Computed values

According to Quantum ESPRESSO (PBE, equivalent core), F–Si(O)–NH–Si–H dimers has a ΔBE(O 1s) of -1.04 eV, a left-atom Si 2p core level shift of 2.23 eV and a right-atom Si 2p core level shift of 0.91 eV.